According to HSE06 on r²SCAN geometries, an O atom (neighbours Ga at 1.85 Å (which has 4 O), Ga at 1.89 Å (5 O), Ga at 1.91 Å (3 O); 3.06 Å from the defect) at an O vacancy (charge +1; the missing O was bonded to 3 Ga; nearest metals Ga at 1.8 Å, Ga at 2.1 Å, Ga at 3.0 Å, Ga at 3.2 Å and Ga at 3.3 Å) in a-Ga<sub>2</sub>O<sub>3</sub> (remark: a learned potential made the glass; this form is never the stable one in HSE06) has a s-projected atomic spin population (PAW sphere) of 0.008 electrons and a spin-up minus spin-down p occupancy of the atom's PAW sphere of 0.065 electrons.
According to HSE06 on r²SCAN geometries, a Zn atom (neighbours O at 1.89, 1.98 and 1.98 Å; nearest metal Ga at 2.75 Å; 1.84 Å from the defect) at an O vacancy (charge +1; the missing O was bonded to 1 In, 1 Ga and 2 Zn; nearest metals Zn at 1.8 Å, Ga at 1.9 Å, In at 2.2 Å, Zn at 2.4 Å and In at 3.4 Å) in amorphous oxide with a metal composition of In:Ga:Zn = 1:1:2 (remark: a learned potential made the glass; it may ionize in a larger cell; this form is never the stable one in HSE06) has a s-projected atomic spin population (PAW sphere) of 0.014 electrons, a spin-up minus spin-down p occupancy of the atom's PAW sphere of 0.026 electrons and a local d spin magnetization in the PAW sphere of 0.017 electrons.
According to LAK on r²SCAN geometries, an O atom (neighbours Ga at 1.87 Å (which has 3 O), Ga at 1.96 Å (5 O), Zn at 2.19 Å (4 O), In at 2.32 Å (6 O); 4.8 Å from the defect) at an O vacancy holding one H (charge 0; as H on metal; the missing O was bonded to 1 Ga and 3 Zn; nearest metals Ga at 1.8 Å, Zn at 1.9 Å, Zn at 2.2 Å, Zn at 2.7 Å and Zn at 3.3 Å) in amorphous oxide with a metal composition of In:Ga:Zn = 1:3:6 (remark: a learned potential made the glass; this form is never the stable one in HSE06) has a s-projected atomic spin population (PAW sphere) of 0.005 electrons and a spin-up minus spin-down p occupancy of the atom's PAW sphere of 0.053 electrons.
At the LAK on r²SCAN geometries level, an In atom (neighbours O at 2.11, 2.12, 2.12 and 2.30 Å; nearest metal Ga at 2.88 Å; 3.34 Å from the defect) at an O vacancy holding one H (charge 0; as H on metal; the missing O was bonded to 1 In and 2 Ga; nearest metals Ga at 1.6 Å, Ga at 1.7 Å, In at 2.9 Å, Ga at 3.1 Å and Ga at 3.2 Å) in amorphous In-Ga oxide (In:Ga = 1:2) (remark: a learned potential made the glass; this form is never the stable one in HSE06) shows a s-projected atomic spin population (PAW sphere) of 0.042 electrons, a spin-up minus spin-down p occupancy of the atom's PAW sphere of 0.056 electrons and a local d spin magnetization in the PAW sphere of 0.015 electrons.
At the HSE06 on r²SCAN geometries level, an O atom (neighbours Zn at 1.95 Å (which has 4 O), Zn at 1.97 Å (4 O), In at 2.19 Å (6 O), In at 2.30 Å (6 O); 2.44 Å from the defect) at interstitial H (charge 0; as H on metal; nearest metals Zn at 1.7 Å, In at 2.4 Å, Zn at 2.8 Å, In at 2.9 Å and Zn at 3.1 Å) in amorphous In-Zn oxide (In:Zn = 1:2) (remark: a learned potential made the glass; the structure isn't a minimum in HSE06; this form is never the stable one in HSE06) shows a s-projected atomic spin population (PAW sphere) of 0.005 electrons and a spin-up minus spin-down p occupancy of the atom's PAW sphere of 0.160 electrons.
According to r²SCAN, an O atom (neighbours Ga at 1.86 Å (which has 4 O), In at 2.14 Å (5 O), In at 2.24 Å (7 O), In at 2.26 Å (4 O); 2.97 Å from the defect) at an O vacancy (charge +1; the missing O was bonded to 2 In and 1 Ga; nearest metals In at 1.8 Å, In at 2.1 Å, Ga at 2.6 Å, Ga at 3.2 Å and Ga at 3.4 Å) in amorphous In-Ga-O with In:Ga = 2:1 (remark: a learned potential made the glass; this form is never the stable one in HSE06) has a s-projected atomic spin population (PAW sphere) of 0.005 electrons and a spin-up minus spin-down p occupancy of the atom's PAW sphere of 0.036 electrons.
According to HSE06 on r²SCAN geometries, an O atom (neighbours Ga at 1.90 Å (which has 3 O), Ga at 1.91 Å (4 O), Ga at 1.92 Å (4 O); 3.18 Å from the defect) at an O vacancy holding one H (charge 0; as H on metal; the missing O was bonded to 3 Ga; nearest metals Ga at 1.7 Å, Ga at 1.8 Å, Ga at 2.4 Å, Ga at 3.4 Å and Ga at 3.7 Å) in amorphous Ga-Zn-O with Ga:Zn = 5:1 (remark: a learned potential made the glass; this form is never the stable one in HSE06) has a s-projected atomic spin population (PAW sphere) of 0.006 electrons and a spin-up minus spin-down p occupancy of the atom's PAW sphere of 0.047 electrons.
At the r²SCAN level, a Ga atom (neighbours O at 1.80, 1.83 and 1.90 Å; nearest metal In at 2.95 Å; 1.83 Å from the defect) with the most spin in its sphere at an O vacancy (charge +1; the missing O was bonded to 2 In and 1 Ga; nearest metals Ga at 1.8 Å, In at 2.0 Å, In at 2.5 Å, Ga at 3.5 Å and In at 3.5 Å) in amorphous InGaZnO<sub>4</sub> quenched at 270 K/ps (remark: a learned potential made the glass; this form is never the stable one in HSE06) shows a s-projected atomic spin population (PAW sphere) of 0.112 electrons, a spin-up minus spin-down p occupancy of the atom's PAW sphere of 0.114 electrons and a local d spin magnetization in the PAW sphere of 0.004 electrons.
At the r²SCAN level, a Zn atom (neighbours O at 1.89, 1.92 and 2.11 Å; nearest metal Ga at 3.00 Å; 2.21 Å from the defect) at an O vacancy holding one H (charge 0; as H on metal; the missing O was bonded to 2 Ga and 1 Zn; nearest metals Ga at 1.7 Å, Ga at 2.0 Å, Zn at 2.2 Å, Ga at 3.3 Å and Ga at 3.3 Å) in amorphous In-Ga-Zn oxide (In:Ga:Zn = 1:4:1) (remark: a learned potential made the glass; it may ionize in a larger cell; this form is never the stable one in HSE06) shows a s-projected atomic spin population (PAW sphere) of 0.017 electrons, a spin-up minus spin-down p occupancy of the atom's PAW sphere of 0.015 electrons and a local d spin magnetization in the PAW sphere of 0.013 electrons.
At the HSE06 on r²SCAN geometries level, a Zn atom (neighbours O at 1.86, 1.95 and 1.98 Å; H at 1.75 Å; nearest metal Zn at 2.60 Å; 1.75 Å from the defect) at an O vacancy holding one H (charge 0; as H on metal; the missing O was bonded to 2 In and 2 Zn; nearest metals Zn at 1.9 Å, Zn at 2.1 Å, In at 2.1 Å, In at 2.3 Å and In at 3.7 Å) in amorphous In-Ga-Zn oxide (In:Ga:Zn = 5:1:6) (remark: a learned potential made the glass; this form is never the stable one in HSE06) shows a s-projected atomic spin population (PAW sphere) of 0.002 electrons, a spin-up minus spin-down p occupancy of the atom's PAW sphere of 0.020 electrons and a local d spin magnetization in the PAW sphere of 0.020 electrons.
At the HSE06 on r²SCAN geometries level, an In atom (neighbours O at 2.12, 2.17, 2.18, 2.22 and 2.58 Å; nearest metal Ga at 3.30 Å; 1.95 Å from the defect) with the most spin in its sphere at an O vacancy (charge +1; the missing O was bonded to 2 In and 1 Ga; nearest metals In at 1.9 Å, In at 2.0 Å, Ga at 2.3 Å, Ga at 3.6 Å and Ga at 3.6 Å) in amorphous In-Ga-O with In:Ga = 1:1 (remark: a learned potential made the glass; this form is never the stable one in HSE06) shows a s-projected atomic spin population (PAW sphere) of 0.132 electrons, a spin-up minus spin-down p occupancy of the atom's PAW sphere of 0.060 electrons and a local d spin magnetization in the PAW sphere of 0.008 electrons.
According to r²SCAN, an In atom (neighbours O at 2.07, 2.10, 2.13 and 2.13 Å; H at 2.27 Å; nearest metal In at 3.22 Å; 2.27 Å from the defect) at interstitial H (charge 0; as H on metal; nearest metals In at 2.3 Å, Ga at 2.3 Å, In at 2.4 Å, Ga at 2.4 Å and Ga at 2.9 Å) in amorphous oxide with a metal composition of In:Ga:Zn = 2:2:1 (remark: a learned potential made the glass; this form is never the stable one in HSE06) has a s-projected atomic spin population (PAW sphere) of -0.007 electrons, a spin-up minus spin-down p occupancy of the atom's PAW sphere of -0.002 electrons and a local d spin magnetization in the PAW sphere of 0.007 electrons.
According to HSE06 on r²SCAN geometries, an In atom (neighbours O at 2.04, 2.11, 2.15, 2.15 and 2.17 Å; nearest metal Zn at 3.12 Å; 2.61 Å from the defect) at an O vacancy (charge +1; the missing O was bonded to 3 In and 1 Ga; nearest metals In at 2.4 Å, In at 2.4 Å, In at 2.6 Å, Ga at 2.9 Å and Zn at 3.1 Å) in amorphous oxide with a metal composition of In:Ga:Zn = 1:2:1 (remark: a learned potential made the glass; it may ionize in a larger cell; this form is never the stable one in HSE06) has a s-projected atomic spin population (PAW sphere) of 0.004 electrons, a spin-up minus spin-down p occupancy of the atom's PAW sphere of -0.001 electrons and a local d spin magnetization in the PAW sphere of 0.000 electrons.
At the LAK on r²SCAN geometries level, an O atom (neighbours Ga at 1.79 Å (which has 3 O), Zn at 1.94 Å (4 O), Zn at 1.97 Å (4 O); 2.81 Å from the defect) at an O vacancy (charge +1; the missing O was bonded to 1 Ga and 3 Zn; nearest metals Ga at 1.6 Å, Zn at 2.0 Å, Zn at 2.2 Å, Zn at 2.3 Å and Zn at 3.2 Å) in amorphous Ga-Zn-O with Ga:Zn = 1:2 (remark: a learned potential made the glass; this form is never the stable one in HSE06) shows a s-projected atomic spin population (PAW sphere) of 0.005 electrons and a spin-up minus spin-down p occupancy of the atom's PAW sphere of 0.079 electrons.
According to r²SCAN, an O atom (neighbours Zn at 1.87 Å (which has 3 O), Zn at 1.97 Å (4 O), In at 2.14 Å (6 O); 3.0 Å from the defect) at an O vacancy (charge +1; the missing O was bonded to 1 In, 1 Ga and 2 Zn; nearest metals Ga at 2.0 Å, Zn at 2.1 Å, Zn at 2.3 Å, In at 2.6 Å and Ga at 3.3 Å) in amorphous oxide with a metal composition of In:Ga:Zn = 3:1:2 (remark: a learned potential made the glass; this form is never the stable one in HSE06) has a s-projected atomic spin population (PAW sphere) of 0.002 electrons and a spin-up minus spin-down p occupancy of the atom's PAW sphere of 0.027 electrons.
At the LAK on r²SCAN geometries level, a Zn atom (neighbours O at 1.88, 1.98 and 2.04 Å; H at 1.60 Å; nearest metal Zn at 2.79 Å; 1.6 Å from the defect) at an O vacancy holding one H (charge 0; as H on metal; the missing O was bonded to 4 Zn; nearest metals Zn at 1.7 Å, Zn at 2.1 Å, Zn at 2.2 Å, Zn at 2.7 Å and Ga at 3.2 Å) in amorphous Ga-Zn-O with Ga:Zn = 1:5 (remark: a learned potential made the glass; it may ionize in a larger cell; this form is never the stable one in HSE06) shows a s-projected atomic spin population (PAW sphere) of 0.016 electrons, a spin-up minus spin-down p occupancy of the atom's PAW sphere of 0.017 electrons and a local d spin magnetization in the PAW sphere of 0.001 electrons.
At the HSE06 on r²SCAN geometries level, a Ga atom (neighbours O at 1.79, 1.85, 1.88 and 1.90 Å; nearest metal Zn at 3.05 Å; 7.38 Å from the defect) at an O vacancy holding one H (charge 0; as H on metal; the missing O was bonded to 2 Ga and 2 Zn; nearest metals Zn at 1.7 Å, Ga at 2.1 Å, Zn at 2.4 Å, Ga at 2.5 Å and Ga at 3.5 Å) in amorphous Ga-Zn oxide (Ga:Zn = 2:1) (remark: a learned potential made the glass; this form is never the stable one in HSE06) shows a s-projected atomic spin population (PAW sphere) of 0.005 electrons, a spin-up minus spin-down p occupancy of the atom's PAW sphere of 0.004 electrons and a local d spin magnetization in the PAW sphere of 0.002 electrons.
At the HSE06 on r²SCAN geometries level, a Zn atom (neighbours O at 1.94, 1.94, 2.02 and 2.13 Å; H at 1.73 Å; nearest metal Zn at 2.66 Å; 1.73 Å from the defect) at interstitial H (charge 0; as H on metal; nearest metals Zn at 1.7 Å, In at 2.7 Å, In at 2.7 Å, In at 2.8 Å and In at 3.0 Å) in amorphous oxide with a metal composition of In:Ga:Zn = 4:1:1 (remark: a learned potential made the glass; this form is never the stable one in HSE06) shows a s-projected atomic spin population (PAW sphere) of -0.017 electrons, a spin-up minus spin-down p occupancy of the atom's PAW sphere of 0.002 electrons and a local d spin magnetization in the PAW sphere of 0.067 electrons.
According to HSE06 on r²SCAN geometries, an In atom (neighbours O at 2.09, 2.11, 2.18 and 2.53 Å; nearest metal Zn at 3.16 Å; 2.14 Å from the defect) with the most spin in its sphere at an O vacancy (charge +1; the missing O was bonded to 3 In and 1 Zn; nearest metals In at 2.1 Å, In at 2.5 Å, Zn at 2.6 Å, In at 2.9 Å and Zn at 3.4 Å) in amorphous In-Zn oxide (In:Zn = 1:1) (remark: a learned potential made the glass; it may ionize in a larger cell; this form is never the stable one in HSE06) has a s-projected atomic spin population (PAW sphere) of 0.151 electrons, a spin-up minus spin-down p occupancy of the atom's PAW sphere of 0.070 electrons and a local d spin magnetization in the PAW sphere of 0.002 electrons.
According to HSE06 on r²SCAN geometries, an In atom (neighbours O at 2.11, 2.13, 2.16 and 2.18 Å; nearest metal Zn at 3.03 Å; 5.76 Å from the defect) at an O vacancy (charge +1; the missing O was bonded to 2 In, 1 Ga and 1 Zn; nearest metals In at 2.4 Å, In at 2.4 Å, Zn at 2.5 Å, Ga at 2.7 Å and Ga at 3.2 Å) in amorphous In-Ga-Zn oxide (In:Ga:Zn = 2:1:3) (remark: a learned potential made the glass; it may ionize in a larger cell; this form is never the stable one in HSE06) has a s-projected atomic spin population (PAW sphere) of 0.066 electrons, a spin-up minus spin-down p occupancy of the atom's PAW sphere of 0.044 electrons and a local d spin magnetization in the PAW sphere of 0.012 electrons.
At the r²SCAN level, an O atom (neighbours Zn at 1.98 Å (which has 4 O), In at 2.12 Å (6 O), In at 2.14 Å (3 O); 3.44 Å from the defect) at an O vacancy holding one H (charge 0; as H on metal; the missing O was bonded to 2 In and 1 Ga; nearest metals Ga at 1.6 Å, In at 1.8 Å, In at 3.2 Å, Ga at 3.2 Å and Zn at 3.5 Å) in amorphous In-Ga-Zn oxide (In:Ga:Zn = 2:1:2) (remark: a learned potential made the glass; this form is never the stable one in HSE06) shows a s-projected atomic spin population (PAW sphere) of 0.004 electrons and a spin-up minus spin-down p occupancy of the atom's PAW sphere of 0.075 electrons.
At the HSE06 on r²SCAN geometries level, an O atom (neighbours Ga at 1.89 Å (which has 3 O), Ga at 1.91 Å (4 O), Zn at 2.07 Å (4 O), In at 2.48 Å (6 O); 3.22 Å from the defect) at an O vacancy (charge +1; the missing O was bonded to 2 Ga and 1 Zn; nearest metals Ga at 1.7 Å, Zn at 2.9 Å, Ga at 3.0 Å, Ga at 3.1 Å and Ga at 3.3 Å) in amorphous oxide with a metal composition of In:Ga:Zn = 1:3:2 (remark: a learned potential made the glass; this form is never the stable one in HSE06) shows a s-projected atomic spin population (PAW sphere) of 0.006 electrons and a spin-up minus spin-down p occupancy of the atom's PAW sphere of 0.048 electrons.
According to HSE06 on r²SCAN geometries, a Ga atom (neighbours O at 1.81, 1.86 and 1.87 Å; nearest metal Ga at 2.69 Å; 1.21 Å from the defect) at an O vacancy (charge +1; the missing O was bonded to 3 Ga; nearest metals Ga at 1.2 Å, Ga at 1.8 Å, Ga at 3.3 Å, Ga at 3.6 Å and Ga at 3.6 Å) in amorphous In-Ga-O with In:Ga = 1:5 (remark: a learned potential made the glass; this form is never the stable one in HSE06) has a s-projected atomic spin population (PAW sphere) of 0.062 electrons, a spin-up minus spin-down p occupancy of the atom's PAW sphere of 0.061 electrons and a local d spin magnetization in the PAW sphere of 0.018 electrons.
At the LAK on r²SCAN geometries level, an O atom (neighbours Zn at 2.00 Å (which has 4 O), Zn at 2.01 Å (4 O), Zn at 2.05 Å (4 O), In at 2.06 Å (4 O); 2.7 Å from the defect) at an O vacancy (charge +1; the missing O was bonded to 3 In; nearest metals In at 2.1 Å, In at 2.1 Å, In at 2.5 Å, Zn at 2.9 Å and In at 3.3 Å) in amorphous oxide with a metal composition of In:Ga:Zn = 4:2:3 (remark: a learned potential made the glass; it may ionize in a larger cell; this form is never the stable one in HSE06) shows a s-projected atomic spin population (PAW sphere) of 0.010 electrons and a spin-up minus spin-down p occupancy of the atom's PAW sphere of 0.079 electrons.
At the LAK on r²SCAN geometries level, a Zn atom (neighbours O at 1.86, 1.91, 1.98 and 2.09 Å; H at 1.81 Å; nearest metal In at 2.90 Å; 1.81 Å from the defect) at interstitial H (charge 0; as H on metal; nearest metals Zn at 1.8 Å, In at 2.0 Å, Zn at 2.8 Å, Zn at 2.9 Å and Zn at 3.0 Å) in amorphous In-Zn-O with In:Zn = 1:5 (remark: a learned potential made the glass; the structure isn't a minimum in HSE06; this form is never the stable one in HSE06) shows a s-projected atomic spin population (PAW sphere) of -0.012 electrons, a spin-up minus spin-down p occupancy of the atom's PAW sphere of -0.009 electrons and a local d spin magnetization in the PAW sphere of 0.079 electrons.
According to r²SCAN, an O atom (neighbours Zn at 1.86 Å (which has 4 O), Zn at 1.88 Å (3 O), Zn at 1.94 Å (4 O); 3.07 Å from the defect) at an O vacancy (charge +1; the missing O was bonded to 4 Zn; nearest metals Zn at 1.7 Å, Zn at 2.0 Å, Zn at 2.4 Å, Zn at 2.5 Å and Zn at 3.4 Å) in amorphous In-Zn-O with In:Zn = 1:3 (remark: a learned potential made the glass; this form is never the stable one in HSE06) has a s-projected atomic spin population (PAW sphere) of 0.005 electrons and a spin-up minus spin-down p occupancy of the atom's PAW sphere of 0.058 electrons.
At the r²SCAN level, a Ga atom (neighbours O at 1.85, 1.85 and 1.85 Å; nearest metal Zn at 3.01 Å; 2.0 Å from the defect) with the most spin in its sphere at an O vacancy (charge +1; the missing O was bonded to 3 Ga; nearest metals Ga at 1.8 Å, Ga at 2.0 Å, Ga at 2.1 Å, Zn at 3.3 Å and Zn at 3.6 Å) in amorphous Ga-Zn-O with Ga:Zn = 1:1 (remark: a learned potential made the glass; this form is never the stable one in HSE06) shows a s-projected atomic spin population (PAW sphere) of 0.108 electrons, a spin-up minus spin-down p occupancy of the atom's PAW sphere of 0.113 electrons and a local d spin magnetization in the PAW sphere of 0.005 electrons.
According to HSE06 on r²SCAN geometries, an In atom (neighbours O at 2.05, 2.08 and 2.08 Å; nearest metal In at 3.21 Å; 3.77 Å from the defect) with the most spin in its sphere at an O vacancy holding one H (charge 0; as H on metal; the missing O was bonded to 3 In; nearest metals In at 2.1 Å, In at 2.1 Å, In at 3.1 Å, In at 3.7 Å and Ga at 3.7 Å) in amorphous In-Ga-Zn oxide (In:Ga:Zn = 10:1:1) (remark: a learned potential made the glass; it may ionize in a larger cell; this form is never the stable one in HSE06) has a s-projected atomic spin population (PAW sphere) of 0.186 electrons, a spin-up minus spin-down p occupancy of the atom's PAW sphere of 0.068 electrons and a local d spin magnetization in the PAW sphere of 0.003 electrons.
At the LAK on r²SCAN geometries level, an O atom (neighbours Ga at 1.80 Å (which has 3 O), Ga at 2.01 Å (5 O), In at 2.11 Å (6 O); 2.75 Å from the defect) at an O vacancy (charge +1; the missing O was bonded to 2 In and 1 Ga; nearest metals Ga at 1.8 Å, In at 2.1 Å, In at 2.4 Å, In at 2.8 Å and Ga at 3.4 Å) in amorphous oxide with a metal composition of In:Ga:Zn = 2:1:1 (remark: a learned potential made the glass; this form is never the stable one in HSE06) shows a s-projected atomic spin population (PAW sphere) of 0.004 electrons and a spin-up minus spin-down p occupancy of the atom's PAW sphere of 0.068 electrons.
According to LAK on r²SCAN geometries, an In atom (neighbours O at 2.06, 2.10, 2.16, 2.24, 2.27 and 2.36 Å; nearest metal Ga at 3.15 Å; 5.46 Å from the defect) at an O vacancy (charge +1; the missing O was bonded to 1 In and 2 Ga; nearest metals Ga at 1.7 Å, In at 2.1 Å, Ga at 2.3 Å, Ga at 3.2 Å and Ga at 3.7 Å) in amorphous oxide with a metal composition of In:Ga:Zn = 2:3:1 (remark: a learned potential made the glass; this form is never the stable one in HSE06) has a s-projected atomic spin population (PAW sphere) of 0.002 electrons, a spin-up minus spin-down p occupancy of the atom's PAW sphere of 0.002 electrons and a local d spin magnetization in the PAW sphere of 0.001 electrons.